Computed values

DD-r2SCANH run on BaMg3SnN4 (Cm) finished: calculated minimum vertical band gap = 2.812 eV
DFT (LDA) run on tetragonal LaCo2Ag (P4/mmm) finished: formation energy per atom = 0.26 eV atom⁻¹
DFT-PBEsol run on monoclinic ordered AgAlS1.5Se0.5 (C2) finished: static k value = 8.7
hybrid DFT (HSE06) run on trigonal Ge5Si2C (P3m1), +1.5% [11-20] uniaxial strain finished: atomic volume = 19.5 Å3/atom
DFT-PBEsol run on Pt2Cd (P-3m1), on the lattice of Pt2Ag finished: resistivity–mean free path product in the basal plane = 6.555 10⁻¹⁶ Ω m², c-axis resistivity scaling figure of merit (ρ0λ) = 18.45 10⁻¹⁶ Ω m²
hybrid DFT (HSE06) run on Y2SiTe (I41/amd), on the lattice of Y2SiSe finished: density of electronic states g(E) within roughly 0.2 eV on either side of the Fermi level = 0.117 states/eV per atom
DFT (r2SCAN) run on monoclinic ordered In0.5Ga0.5S (C2/c) finished: average ε∞ = 8.332, orientationally averaged refractive index in the long-wavelength limit = 2.886
DFT-PBEsol run on monoclinic FeCo4Pd (P2/m) finished: net magnetic moment μ = 1.62 μB per atom
MACE-MPA-0 (machine-learned potential) run on triclinic GaPOSeS2 (P1) finished: polycrystalline shear wave velocity = 2.143 km/s, ΘD (elastic) = 247.7 K
DFT (r2SCAN) run on monoclinic nickel phosphorus triselenide (NiPSe3) (C2/m), (001) biaxial strain, ε = +2.4% (remark: not the ground state) finished: net magnetic moment μ = 0.40 μB per atom
DFT (LDA) run on rhombohedral CuSiAsTe (R3m) finished: formation energy per atom = 0.12 eV atom⁻¹
hybrid DFT (HSE06) run on spinel In5AgS8 finished: calculated bandgap = 1.01 eV; vs expt.: In5AgS8 (cubic spinel, Fd-3m): band gap = 1.8 eV (300 K, direct)